{"compound": "amorphous oxide with a metal composition of In:Ga:Zn = 2:1:1", "system": "O atom (bonded to 2 In and 2 Zn; 2.72 Å from the defect) at an O vacancy (charge 0; the missing O was bonded to 2 In, 1 Ga and 1 Zn; nearest metals Ga at 1.7 Å, In at 2.0 Å, In at 2.2 Å, Zn at 2.2 Å and Zn at 3.1 Å)", "method": "r2SCAN", "remark": "such values missed their lab check; a learned potential made the glass; it may ionize in a larger cell", "¹⁷O quadrupole coupling constant (C_Q) [MHz]": -1.70, "quadrupolar asymmetry": 0.56}
{"compound": "amorphous oxide of In and Zn in the atomic ratio 1:3", "system": "O atom (bonded to 1 In and 3 Zn; 3.15 Å from the defect) at interstitial H (charge +1; as a hydroxyl; nearest metals Zn at 2.4 Å, Zn at 2.5 Å, Zn at 2.5 Å, Zn at 2.5 Å and In at 2.6 Å)", "method": "r2SCAN", "remark": "such values missed their lab check; a learned potential made the glass", "¹⁷O quadrupole coupling constant (C_Q) [MHz]": -1.51, "quadrupolar asymmetry": 0.29}
{"compound": "amorphous InGaZnO4", "system": "O atom (bonded to 3 In and 1 Zn; 3.74 Å from the defect) at interstitial H (charge -1; as H on metal; nearest metals In at 1.8 Å, Zn at 2.0 Å, Ga at 2.9 Å, Ga at 3.0 Å and Ga at 3.2 Å)", "method": "r2SCAN", "remark": "such values missed their lab check; a learned potential made the glass; usually not the lowest form at this charge; includes a lasting rearrangement of the glass", "¹⁷O quadrupole coupling constant (C_Q) [MHz]": -2.47, "quadrupolar asymmetry": 0.59}
{"compound": "amorphous In2O3", "system": "O atom (bonded to 4 In; 3.42 Å from the defect) at interstitial H (charge +1; as a hydroxyl; nearest metals In at 2.6 Å, In at 2.6 Å, In at 2.8 Å, In at 2.8 Å and In at 3.5 Å)", "method": "LAK on r2SCAN geometries", "remark": "such values missed their lab check; a learned potential made the glass", "¹⁷O quadrupole coupling constant (C_Q) [MHz]": -1.86}
{"compound": "amorphous oxide with a metal composition of In:Ga:Zn = 5:1:3", "system": "O atom (bonded to 3 In and 1 Zn; 3.12 Å from the defect) (the higher in coupling of 2 such) at an O vacancy holding one H (charge +1; as H on metal; the missing O was bonded to 3 In and 1 Zn; nearest metals In at 2.0 Å, In at 2.4 Å, In at 2.5 Å, Zn at 2.9 Å and In at 3.4 Å)", "method": "LAK on r2SCAN geometries", "remark": "such values missed their lab check; a learned potential made the glass; the structure isn't a minimum in HSE06", "¹⁷O quadrupole coupling constant (C_Q) [MHz]": 1.34}
{"compound": "amorphous oxide with a metal composition of In:Ga:Zn = 1:1:2", "system": "O atom (bonded to 1 In, 1 Ga and 2 Zn at 1.85 to 2.32 Å), defect-free, quenched sample 4", "method": "r2SCAN", "remark": "such values missed their lab check; a learned potential made the glass; the sign means little, as η is near 1", "¹⁷O quadrupole coupling constant (C_Q) [MHz]": -2.98, "quadrupolar asymmetry": 0.97}
{"compound": "amorphous oxide with a metal composition of In:Ga:Zn = 3:1:1", "system": "O atom (bonded to 2 In, 1 Ga and 1 Zn; 3.24 Å from the defect) at an O vacancy holding two H (charge +2; as one H on metal and a hydroxyl; the missing O was bonded to 3 In; nearest metals In at 1.8 Å, In at 2.5 Å, In at 2.7 Å, Zn at 3.3 Å and In at 3.5 Å)", "method": "HSE06 on r2SCAN geometries", "remark": "such values missed their lab check; a learned potential made the glass; the sign means little, as η is near 1", "¹⁷O quadrupole coupling constant (C_Q) [MHz]": 2.62}
{"compound": "amorphous oxide with a metal composition of In:Ga:Zn = 5:1:6", "system": "O atom (bonded to 1 In and 3 Zn; 2.86 Å from the defect) at interstitial H (charge -1; as a hydroxyl; nearest metals Zn at 2.3 Å, Zn at 2.3 Å, Zn at 2.5 Å, In at 2.6 Å and Ga at 2.7 Å)", "method": "r2SCAN", "remark": "such values missed their lab check; a learned potential made the glass; it may ionize in a larger cell; metals trap two of the electrons, and in HSE06 such forms are almost never as stable as charge +1; includes a lasting rearrangement of the glass", "¹⁷O quadrupole coupling constant (C_Q) [MHz]": -2.89, "quadrupolar asymmetry": 0.10}
{"compound": "amorphous oxide of In and Ga in the atomic ratio 2:1", "system": "O atom (bonded to 3 In and 1 Ga; 3.94 Å from the defect) at an O vacancy holding one H (charge -1; as H on metal; the missing O was bonded to 2 In and 1 Ga; nearest metals In at 1.4 Å, In at 1.9 Å, Ga at 2.2 Å, In at 3.4 Å and In at 3.4 Å)", "method": "HSE06 on r2SCAN geometries", "remark": "such values missed their lab check; a learned potential made the glass; metals trap two of the electrons, and in HSE06 such forms are almost never as stable as charge +1", "¹⁷O quadrupole coupling constant (C_Q) [MHz]": -2.06}
{"compound": "amorphous oxide of In and Ga in the atomic ratio 1:2", "system": "O atom (bonded to 3 Ga; 3.17 Å from the defect) at interstitial H (charge -1; as a hydroxyl; nearest metals In at 2.6 Å, In at 2.8 Å, Ga at 2.9 Å, Ga at 3.0 Å and Ga at 3.4 Å)", "method": "HSE06 on r2SCAN geometries", "remark": "such values missed their lab check; a learned potential made the glass; metals trap two of the electrons, and in HSE06 such forms are almost never as stable as charge +1", "¹⁷O quadrupole coupling constant (C_Q) [MHz]": 3.08}
{"compound": "amorphous Ga2O3", "system": "O atom (bonded to 3 Ga; 2.26 Å from the defect) at an O vacancy (charge +2; the missing O was bonded to 4 Ga; nearest metals Ga at 1.9 Å, Ga at 2.1 Å, Ga at 2.4 Å, Ga at 2.6 Å and Ga at 3.1 Å)", "method": "r2SCAN", "remark": "such values missed their lab check; a learned potential made the glass", "¹⁷O quadrupole coupling constant (C_Q) [MHz]": 2.80, "quadrupolar asymmetry": 0.24}
{"compound": "amorphous oxide with a metal composition of In:Ga:Zn = 2:2:1", "system": "O atom (bonded to 2 Ga and 1 Zn; 3.63 Å from the defect) at interstitial H (charge -1; as H on metal; nearest metals Ga at 1.6 Å, Ga at 2.4 Å, Zn at 2.5 Å, Zn at 3.0 Å and In at 3.5 Å)", "method": "r2SCAN", "remark": "such values missed their lab check; a learned potential made the glass; usually not the lowest form at this charge; includes a lasting rearrangement of the glass", "¹⁷O quadrupole coupling constant (C_Q) [MHz]": 5.04, "quadrupolar asymmetry": 0.62}
{"compound": "amorphous oxide of In and Ga in the atomic ratio 1:1", "system": "O atom (bonded to 2 In and 2 Ga at 1.83 to 2.58 Å), defect-free, quenched sample 2", "method": "r2SCAN", "remark": "such values missed their lab check; a learned potential made the glass", "¹⁷O quadrupole coupling constant (C_Q) [MHz]": 3.82, "quadrupolar asymmetry": 0.28}
{"compound": "amorphous oxide with a metal composition of In:Ga:Zn = 2:1:3", "system": "O atom (bonded to 1 In, 2 Ga and 1 Zn; 2.90 Å from the defect) at an O vacancy (charge 0; the missing O was bonded to 2 In and 1 Zn; nearest metals Zn at 1.7 Å, In at 1.9 Å, In at 2.1 Å, In at 3.3 Å and Zn at 3.5 Å)", "method": "r2SCAN", "remark": "such values missed their lab check; a learned potential made the glass; it may ionize in a larger cell", "¹⁷O quadrupole coupling constant (C_Q) [MHz]": 3.85, "quadrupolar asymmetry": 0.49}
{"compound": "amorphous Ga-Zn oxide (Ga:Zn = 5:1)", "system": "O atom (bonded to 2 Ga and 1 Zn; to 1 Ga and 2 Zn without the defect; 3.75 Å from the defect) at interstitial H (charge +1; as a hydroxyl; nearest metals Ga at 2.4 Å, Ga at 2.6 Å, Ga at 2.6 Å, Ga at 2.8 Å and Ga at 3.4 Å)", "method": "LAK on r2SCAN geometries", "remark": "such values missed their lab check; a learned potential made the glass; includes a lasting rearrangement of the glass", "¹⁷O quadrupole coupling constant (C_Q) [MHz]": 3.38}
{"compound": "amorphous oxide with a metal composition of In:Ga:Zn = 1:2:1", "system": "O atom (bonded to 1 In and 2 Ga; 3.63 Å from the defect) at an O vacancy (charge +2; the missing O was bonded to 1 In, 1 Ga and 1 Zn; nearest metals Zn at 2.1 Å, Ga at 2.7 Å, In at 2.9 Å, Zn at 3.4 Å and Ga at 3.5 Å)", "method": "LAK on r2SCAN geometries", "remark": "such values missed their lab check; a learned potential made the glass; includes a lasting rearrangement of the glass", "¹⁷O quadrupole coupling constant (C_Q) [MHz]": 5.30}
{"compound": "amorphous oxide with a metal composition of In:Ga:Zn = 3:2:1", "system": "O atom (bonded to 2 In and 1 Ga; 2.91 Å from the defect) at an O vacancy holding one H (charge +1; as H on metal; the missing O was bonded to 2 In, 1 Ga and 1 Zn; nearest metals Ga at 1.9 Å, Zn at 2.5 Å, In at 2.7 Å, In at 3.1 Å and In at 3.6 Å)", "method": "HSE06 on r2SCAN geometries", "remark": "such values missed their lab check; a learned potential made the glass", "¹⁷O quadrupole coupling constant (C_Q) [MHz]": 5.33}
{"compound": "amorphous In-Zn oxide (In:Zn = 1:1)", "system": "O atom (bonded to 2 In and 2 Zn at 2.01 to 2.23 Å), defect-free, quenched sample 2", "method": "HSE06 on r2SCAN geometries", "remark": "such values missed their lab check; a learned potential made the glass", "¹⁷O quadrupole coupling constant (C_Q) [MHz]": -3.43}
{"compound": "amorphous oxide with a metal composition of In:Ga:Zn = 2:3:1", "system": "O atom (bonded to 3 Ga; 3.60 Å from the defect) at interstitial H (charge -1; as a hydroxyl; nearest metals Ga at 2.4 Å, In at 2.6 Å, Ga at 2.6 Å, In at 3.0 Å and Zn at 3.1 Å)", "method": "LAK on r2SCAN geometries", "remark": "such values missed their lab check; a learned potential made the glass; metals trap two of the electrons, and in HSE06 such forms are almost never as stable as charge +1", "¹⁷O quadrupole coupling constant (C_Q) [MHz]": 5.49}
{"compound": "amorphous oxide with a metal composition of In:Ga:Zn = 1:4:1", "system": "O atom (bonded to 1 In and 2 Ga; 3.29 Å from the defect) at an O vacancy holding one H (charge -1; as H on metal; the missing O was bonded to 1 In and 2 Ga; nearest metals Ga at 1.7 Å, In at 1.8 Å, Ga at 2.3 Å, Ga at 3.2 Å and Ga at 3.3 Å)", "method": "r2SCAN", "remark": "such values missed their lab check; a learned potential made the glass; metals trap two of the electrons, and in HSE06 such forms are almost never as stable as charge +1", "¹⁷O quadrupole coupling constant (C_Q) [MHz]": 4.99, "quadrupolar asymmetry": 0.55}